* BaCaZn (010) (space group C2/m, no. 12), t_film = 8.9 Å: GGA-PBEsol calculated band-gap energy 0.00 eV
* Sr2Rh4BiSb3 (space group C222), Cd substituting for Sb (5-fold site), 1 in 9: SG4 density of electronic states g(E) within roughly 0.4 eV on either side of the Fermi level 0.636 states/eV per atom
* Zr4RhGa (space group I422, no. 97): r²SCAN density of electronic states g(E) within roughly 0.4 eV on either side of the Fermi level 0.947 states/eV per atom
* CsKMoOF5 (space group Imm2, no. 44): GGA-PBEsol electron effective mass m* 5.78 m_e
* Pd2Cu (space group I4/mmm), (110) surface, 9.6 Å film: GGA-PBEsol density of electronic states g(E) within roughly 0.2 eV on either side of the Fermi level 1.328 states/eV per atom
* Au2Al (space group Pnma): HSE (remark: doubtful: it includes the strain energy of another functional's geometry) formation energy -0.34 eV/atom; vs experimental value: Au2Al (γ): formation enthalpy -104.7 kJ/mol
* Ba3In2As3P (space group Cm, no. 8): SevenNet-0 (machine-learned potential) polycrystalline transverse sound velocity 1.331 km/s, elastic Debye temperature θ_D 140.1 K
* Ge2SnN4 (space group R3m): SevenNet-0 (machine-learned potential) arithmetic mean of the Voigt and Reuss shear moduli 85.73 GPa, modulus of elasticity (Hill average) 222.5 GPa, elastic modulus C11 322.3 GPa, elastic modulus C12 131.4 GPa, elastic modulus C13 101.1 GPa, elastic modulus C33 338.0 GPa
* TiPt4S3Se7 (space group P3m1, no. 156), neutral Se-on-Pt antisite (site 1 of 4), cell size N_atoms = 45: HSE06+D3(BJ) (remark: doubtful: the average over energy may be far from the value at the Fermi level itself, and can even change the other way) density of electronic states g(E) within roughly 0.4 eV on either side of the Fermi level 0.112 states/eV per atom
* ZrS (zirconium monosulfide) (space group P4/nmm, no. 129), W on the Zr site, 1/16 substitution: GGA-PBEsol density of electronic states g(E) within roughly 0.4 eV on either side of the Fermi level 0.549 states/eV per atom
* KLaTa2O6 (space group Fm-3m), Ca substituting for K, 1 in 4: mBEEF (remark: doubtful: it includes the strain energy of another functional's geometry) energy of substitution -0.07 eV
* Mg4AlSn (space group P4/mmm, no. 123), Zn on the Al site, 1/4 substitution: vdW-DF-C09 (remark: doubtful: it includes the strain energy of another functional's geometry) energy of substitution -0.09 eV
* SiTe (silicon monotelluride) (space group P-3m1, no. 164), I on the Te site (site 3 of 3), 1/24 substitution: DFT-LDA (remark: doubtful: it includes the strain energy of another functional's geometry) energy of substitution 0.07 eV
* ScTiIrNi (110) (space group F-43m, no. 216), t_film = 6.6 Å: GGA-PBEsol density of electronic states g(E) within roughly 0.2 eV on either side of the Fermi level 0.869 states/eV per atom
* cubic Laves phase TaCo2, Ru on the Ta site, 1/8 substitution: PBEsol+DMFT highest long-lived on-site d-electron moment in the paramagnetic (PM) phase 0.303 μB, maximum short-time (τ = 0) d-shell moment 1.517 μB
* MgSc2Zn (110) (space group P4mm, no. 99), t_film = 6.6 Å: AM05 (remark: doubtful: it includes the strain energy of another functional's geometry) specific surface energy 1.26 J/m²
* InGa6P7 (space group R3, no. 146), neutral P-on-Ga antisite (site 1 of 2), pure-element reservoirs, 28-atom supercell: PET-OMat-S (machine-learned potential) energy of formation 2.57 eV
* Sr4Sb2O (100) (space group I4mm, no. 107), t_film = 4.9 Å: SCAN+rVV10 ionization potential (IP) 2.58 eV
* Nb2IrCo3 (10-10) (space group P6_3/mmc, no. 194), t_film = 8.2 Å: HSE12s calculated band-gap energy 0.00 eV
* LaRh4Hg (space group F-43m, no. 216): revTPSS average volume per atom 17.5 A^3/atom
* Cd7HgSe7Te (space group P3m1, no. 156), Au on the Cd site (site 1 of 7), 1/21 substitution: SOGGA11 (remark: doubtful) net spin magnetic moment per cell 0.312 μB, max. atomic spin moment m_s 0.069 μB
* Mn (elemental manganese) (space group P6_3/mmc, no. 194), (0001) surface plane, t_film = 4.0 Å: r²SCAN mean nearest-neighbour distance 2.281 angstrom, z_max − z_min of the slab's atomic positions 1.785 angstrom, minimum interatomic distance 2.281 angstrom
* IrB3 (space group P-6m2), (11-20) surface, 7.3 Å film: GGA-PBEsol density of electronic states g(E) within roughly 0.2 eV on either side of the Fermi level 0.427 states/eV per atom
* In3AlSb4 (space group Cm, no. 8), Ge on the Sb site (site 6 of 8), 1/16 substitution: GGA-PBEsol (remark: doubtful: it relaxed to a cell whose proportions differ from the given one's by over 8%) energy of substitution 0.67 eV